When the gas-phase dissociative electron attachment e⁻ + CuCp(CO) → Cu(CO)⁻ (as loosely held pieces) + Cp is calculated with ωB97M-V//ωB97X-D3(BJ) (remark: not checked against measurements; a ground state's spin is unsure), the 0 K thermochemical threshold energy is 2.99 eV.